DFT results

amorphous Si3N4 with 4.3×10¹⁴ cm⁻² NH2 and 4.3×10¹⁴ cm⁻² NH, reaction N-H* + Hf(NMe2)4 → N-Hf(NMe2)3* + HNMe2 (Hf(NMe2)4 = tetrakis(dimethylamido)hafnium) at a full inhibitor layer of acetylacetone (enol) (bound by Hacac + NH2* → C5H7O2* + NH3; 3.4 per nm²), less one molecule per cell,, surface cell area 1.16 nm², p = 10 Pa / transition-state theory on r2SCAN+rVV10 (remark: not checked against measurements; its edge-sharing tetrahedra may be unusually reactive; one patch of a glass that a learned potential made; the slab has a lower form; with estimated vibrations) / log10(r_net / s⁻¹) per site at 150 °C, competing reactions neglected -20.5 / log10(r_net / s⁻¹) per site at 250 °C, competing reactions neglected -17.8 / log10(r_net / s⁻¹) per site at 350 °C, competing reactions neglected -16.0
OH-terminated amorphous SiO2 (4.1 OH nm⁻²), reaction C4H10O3P* + H2O → BuPO3H2 + OH* at a full inhibitor layer of butylphosphonic acid (bound by BuPO3H2 + OH* → PC4H10O3* + H2O; 3.4 per nm²), surface cell area 1.45 nm², p = 10 Pa / transition-state theory on rev-vdW-DF2//r2SCAN+rVV10 (remark: r2SCAN+rVV10 missed its lab check on layers' densities and losses; one patch of a glass that a learned potential made; the loss may only thin the layer; the saddle covers only part of the step; the slab has a lower form; the top comes before the co-reactant splits) / log10(r_net / s⁻¹) per site at 150 °C, competing reactions neglected -6.5 / log10(r_net / s⁻¹) per site at 250 °C, competing reactions neglected -5.0 / log10(r_net / s⁻¹) per site at 350 °C, competing reactions neglected -4.0 / log10(r_net / s⁻¹) per site at 450 °C, competing reactions neglected -3.3
clean tungsten (110) surface, reaction Mo(PhEt)2 → C16H19Mo* + H* (by C-H scission; Mo(PhEt)2 = bis(ethylbenzene)molybdenum) at a full inhibitor layer of aniline (bound by aniline → C6H6N* + ½ H2; 2.0 per nm²), surface cell area 1.48 nm², p = 10 Pa / transition-state theory on r2SCAN+rVV10 (remark: not checked against measurements; a structure isn't fully relaxed; assumes that the H is carried off; with estimated vibrations) / log10(r_net / s⁻¹) per site at 150 °C, competing reactions neglected 4.2 / log10(r_net / s⁻¹) per site at 250 °C, competing reactions neglected 4.1 / log10(r_net / s⁻¹) per site at 350 °C, competing reactions neglected 4.1
amorphous Al2O3 with 7.2 OH per nm², reaction O-H* + MoCl5 → O-MoCl4* + HCl at a full inhibitor layer of ethanol (bound by EtOH + OH* → C2H5O* + H2O; 5.4 per nm²), less one molecule per cell,, 1.11 nm² cell, gas at 10 Pa / transition-state theory on r2SCAN+rVV10 (remark: not checked against measurements; from a constrained structure, not a true saddle; one patch of a glass that a learned potential made; the slab has a lower form; with estimated vibrations) / log10(r_net / s⁻¹) per site at 250 °C, competing reactions neglected -11.1 / log10(r_net / s⁻¹) per site at 400 °C, competing reactions neglected -9.2 / log10(r_net / s⁻¹) per site at 550 °C, competing reactions neglected -7.9
bare Cu(111), reaction Ru(EtCp)2 → C14H17Ru* + H* (by C-H scission; Ru(EtCp)2 = bis(ethylcyclopentadienyl)ruthenium) at a full inhibitor layer of pyridine (bound by pyridine → C5H4N* + ½ H2; 4.7 per nm²), 1.48 nm² cell, gas at 10 Pa / transition-state theory on optB88-vdW//r2SCAN+rVV10 (remark: not checked against measurements; assumes that the H is carried off; the inhibitors move aside, over an unknown barrier; with estimated vibrations) / log10(r_net / s⁻¹) per site at 150 °C, competing reactions neglected -22.3 / log10(r_net / s⁻¹) per site at 250 °C, competing reactions neglected -18.2 / log10(r_net / s⁻¹) per site at 350 °C, competing reactions neglected -15.3
bare TiN(100), reaction [C4H4N]* + Ru(EtCp)2 → EtCp* + [C4H4N]Ru(EtCp)* (Ru(EtCp)2 = bis(ethylcyclopentadienyl)ruthenium) at a full inhibitor layer of pyrrole (bound by pyrrole → C4H4N* + ½ H2; 3.9 per nm²), 1.78 nm² cell, gas at 10 Pa / transition-state theory on r2SCAN+rVV10 (remark: not checked against measurements; from a constrained structure, not a true saddle; the constraint may raise the top; the product can fall back, so it assumes a further step that takes 1 s; with estimated vibrations) / log10(r_net / s⁻¹) per site at 150 °C, competing reactions neglected -31.7 / log10(r_net / s⁻¹) per site at 250 °C, competing reactions neglected -28.3 / log10(r_net / s⁻¹) per site at 350 °C, competing reactions neglected -26.0
clean ruthenium (0001) surface, reaction RuCpEt(CO)2 → C9H9O2Ru* + H* (by C-H scission; RuCpEt(CO)2 = dicarbonyl(cyclopentadienyl)(ethyl)ruthenium) at a full inhibitor layer of aniline (bound by aniline → C6H6N* + ½ H2; 1.9 per nm²), surface cell area 1.57 nm², p = 10 Pa / transition-state theory on r2SCAN+rVV10 (remark: not checked against measurements; a higher saddle may lie on the way; an unconfirmed saddle; assumes that the H is carried off; with estimated vibrations) / log10(r_net / s⁻¹) per site at 150 °C, competing reactions neglected 4.2 / log10(r_net / s⁻¹) per site at 250 °C, competing reactions neglected 4.2 / log10(r_net / s⁻¹) per site at 350 °C, competing reactions neglected 4.1
OH-terminated amorphous HfO2 (6.7 OH nm⁻²), reaction O-H* + HfCp(NMe2)3 → O-Hf(C5H5)(NMe2)2* + HNMe2 (HfCp(NMe2)3 = (cyclopentadienyl)tris(dimethylamido)hafnium) at a full inhibitor layer of (dimethylamino)trimethylsilane (bound by SiMe3(NMe2) + H* → SiC3H9* + C2H7N; 2.5 per nm²), less one molecule per cell,, surface cell area 1.19 nm², p = 10 Pa / transition-state theory on ωB97M-V//r2SCAN+rVV10 (remark: not checked against measurements; one patch of a glass that a learned potential made; with estimated vibrations) / log10(r_net / s⁻¹) per site at 150 °C, competing reactions neglected -0.6 / log10(r_net / s⁻¹) per site at 250 °C, competing reactions neglected -1.8 / log10(r_net / s⁻¹) per site at 350 °C, competing reactions neglected -2.7